Simulation summary

- niobium rhodium germanide NbRhGe in F$\bar{4}$3m, No. 216: DFT (r2SCAN) 11 component of the elastic stiffness tensor in Voigt notation 265 GPa, 12 component of the elastic stiffness tensor in Voigt notation 152 GPa, 44 component of the elastic stiffness tensor in Voigt notation 94.7 GPa